Simulation summary

Sc-Ag-Zn compound Sc₂AgZn (Cmcm)
functional: LAK
density of states within about 0.2 eV of the Fermi energy: 0.639 states/eV per atom

Mo-Au compound MoAu₃ (I4/mmm)
functional: MS-B86bl
net magnetization: 0.31 Bohr magnetons per atom